compound; symmetry; functional; formation energy [eV per atom]
Fe3S4; Aem2, #39; r²SCAN+rVV10; -0.48
MgAg4Bi2; C2/m; r²SCAN+rVV10; -0.05
CoAl2; C2/m, #12; r2SCAN; -0.30
Mg4VO5; I4/m; r2SCAN; -2.81
TiO(CO3); Pnma, #62; r²SCAN+rVV10; -2.34
Zr3SiC2; P6_3/mmc, #194; r2SCAN; -0.92
NiHfTe4; Pmn2_1, #31; r²SCAN+rVV10; -0.55
Na3Cu3O4; C2/m, #12; r²SCAN+U; -1.14
SrNi5; Cmcm; r2SCAN; 0.03
Cs4SiI3; I-43m, #217; SCAN; -1.29
Bi2RuO5; P1, #1; r²SCAN+rVV10; -1.27
Ta7Si; C2/m; r2SCAN; -0.22
Sr3Y2Si3; Pc, #7; r2SCAN; -0.59
CrO(PO4); Ama2, #40; r²SCAN+U; -2.04
La3As4; P-1, #2; r²SCAN+rVV10; -1.51
CoGaNbS4; P-3m1, #164; r²SCAN+rVV10; -0.80